Simulation summary

Within LDA, a (001) surface slab of CdHfF₆ (~8 Å thick, outermost F replaced by Br) is found to have an electron affinity (EA) of 5.1 eV. Within PBEsol+U, PuBr₃ (space group Cmcm) is found to have a highest spin moment of any atom of 4.793 μ_B. The (110) surface of VTaNbC₃ (space group I4mm) (film thickness 6.5 Å) was studied in r2SCAN, where its γ_surf equals 1.5 J m-2. Within PBEsol, HfNb₂Sb (space group Cmcm) is found to have an electronic density of states near the Fermi level (within about 0.2 eV) of 0.710 states/eV per atom. Neutral antisite iridium on the chromium sublattice (Ir_Cr) in CrIr₃ (space group P6₃/mmc) (24-site supercell) was studied in r2SCAN, where its mean radial displacement of the defect's first coordination shell (positive outward) equals 0.011 Å and its maximum host-atom displacement equals 0.029 Å. Within r2SCAN, a tungsten-on-niobium substitution (W_Nb) in Nb₂Pd (space group Fmmm) (sublattice concentration 1/18) is found to have an electronic density of states near the Fermi level (within about 0.4 eV) of 0.683 states/eV per atom. Within PBEsol+SOC, a zirconium-on-ruthenium substitution (Zr_Ru) in RuAl₂ (space group I4/mmm) (sublattice concentration 1/9) (remark: doubtful: the moment doesn't fit the electron count, so bands are partly filled on this k-mesh) is found to have a net spin magnetization integrated over the cell of 0.740 μ_B, a highest spin moment of any atom of 0.250 μ_B and a largest magnitude of the atomic orbital moment μ_L of 0.008 μ_B. A silver-on-copper substitution (Ag_Cu) in Cu₂B₂SSe₃ (space group C2) (sublattice concentration 1/8) was studied in WC (remark: doubtful: it includes the strain energy of another functional's geometry), where its substitutional energy equals 0.5 eV. Within LDA, a 2D sheet of Ga₂TeSe (space group P6₃mc) (2L) (remark: doubtful) is found to have an ionization energy of 5.7 eV. The (111) surface of AuCu3-type YbIn₃ (film thickness 10.5 Å) was studied in HSE06 (remark: doubtful), where its electronic density of states near the Fermi level (within about 0.2 eV) equals 0.572 states/eV per atom. Within r2SCAN, Al substituting for Hg in Cd3HgS3Se (space group Cm) (1 in 4) is found to have a cell parameter a of 15.42 Å, a length of lattice vector b of 4.248 Å, a unit cell dimension c of 7.212 Å, an avg. dopant–NN distance (4 neighbors) of 2.321 Å and a relative change in mean atomic volume of -0.972 %. Ca substituting for Mg in Mg2NiCu3 (space group R-3m) (1 in 8) was studied in HSE06, where its substitutional energy equals 0.0 eV. A 2D sheet of ThOHCl (space group R-3m) (3L) was studied in TM, where its ionization energy equals 7.7 eV. The (100) surface of SrAu₂Zn₂ (space group I4/mmm) (film thickness 8.4 Å) was studied in r2SCAN, where its calculated band-gap energy equals 0.0 eV. The (10-11) surface of LaYO₃ (space group P6/mmm) (film thickness 8.1 Å) was studied in PBEsol, where its calculated direct band gap equals 2.475 eV. BaSr₂Pd (space group Cmcm) was studied in MACE-MPA-0 (machine-learned potential), where its volume equals 41 Å³/atom. The (100) surface of CoCu₃Al₅ (space group I-4m2) (film thickness 6.0 Å) was studied in HSE06, where its calculated band-gap energy equals 0.0 eV. Within r2SCAN, the (110) surface of ScHfN₂ (space group P4/mmm) (film thickness 9.0 Å) (remark: doubtful) is found to have a workfunction of 1.9 eV. Within r2SCAN+D4, the (100) surface of KIO₂F₂ (space group Pca2₁) (film thickness 4.1 Å) is found to have a calculated direct band gap of 4.782 eV. The (110) surface of Sn3Te (space group P4/mmm) (6.1 Å film) was studied in HSE06 (remark: doubtful: it includes the strain energy of another functional's geometry), where its γ_surf equals 0.2 J m-2. MgCo6Zn6 (space group Immm) was studied in PBEsol+DMFT, where its largest paramagnetic-state d-shell local moment at long times equals 0.766 μ_B and its maximum instantaneous local moment of a d shell equals 1.505 μ_B. Within MGGAC, MgZr2 (space group C2/m) is found to have an electronic density of states near the Fermi level (within about 0.2 eV) of 0.417 states/eV per atom and a mean carrier speed at the Fermi energy of 5.082 10⁵ m/s. ZrWCoSi2 (space group I-4m2) was studied in PBEsol, where its magnetic moment equals 0.2 μB/atom. Within PBEsol, InPS2Se2 (space group C2) (remark: without LO-TO splitting) is found to have a highest optical phonon frequency at Γ of 532 cm-1. Cs₂KHSe₂O₈ (space group C2/m) was studied in PBEsol (remark: doubtful), where its reciprocal of the direction-averaged inverse hole effective mass equals 5.155 m_0. A palladium-on-gold substitution (Pd_Au) in Mg₄AuZn₃ (space group R-3m) (sublattice concentration 1/4) was studied in r2SCAN, where its cell parameter a equals 4.603 Å, its unit cell dimension c equals 22.48 Å, its avg. dopant–NN distance (8 neighbors) equals 2.776 Å and its relative change in mean atomic volume equals -0.790 %. CrCo₃ (space group P6₃/mmc) was studied in PBEsol+DMFT, where its largest paramagnetic-state d-shell local moment at long times equals 0.266 μ_B and its maximum instantaneous local moment of a d shell equals 2.056 μ_B. A zinc-on-aluminum substitution (Zn_Al) in HfAlC₂ (space group P4/mmm) (sublattice concentration 1/8) was studied in r2SCAN+SOC, where its substitutional energy equals 2.1 eV. Within PBEsol, the (11-20) surface of CoAg₃Cu₂ (space group P3m1) (film thickness 5.4 Å) is found to have a γ_surf of 1.3 J m-2. Within HSE06, Sn₂CdTeS₂ (space group Cmcm) is found to have a volume of 27 Å³/atom. The (110) surface of Nb₂WMo (space group F-43m) (film thickness 4.5 Å) was studied in PBEsol (remark: doubtful), where its electronic density of states near the Fermi level (within about 0.2 eV) equals 0.945 states/eV per atom. PdSe2 (space group Pa-3) was studied in HSE06, where its electronic density of states near the Fermi level (within about 0.4 eV) equals 0.450 states/eV per atom.